Simulation summary

## reconstructed a-InGaZnO$_{4}$ surface with OH, where Cl has displaced OH at 6.9 per square nanometre, recoil ejection of ZnCl from the surface, outward-normal kick to the whole ZnCl group incl. shared ligands, 3 Zn-O, 1 Zn-Cl and 2 Cl-Zn bonds to the surface, Zn 1.70 Å below the highest atom, 1.16 nm² cell, 0 K, one trajectory, 13.2 eV recoil
r²SCAN molecular dynamics results
remark: a learned potential made the glass
force on the ZnCl group directed back towards the surface at 87.88 fs: 2.20 eV/Å
force on the ZnCl group directed back towards the surface at 104.1 fs: 2.17 eV/Å
force on the ZnCl group directed back towards the surface at 122.69 fs: 1.91 eV/Å
force on the ZnCl group directed back towards the surface at 147.45 fs: 1.79 eV/Å
force on the ZnCl group directed back towards the surface at 174.27 fs: 0.88 eV/Å
force on the ZnCl group directed back towards the surface at 208.25 fs: 0.32 eV/Å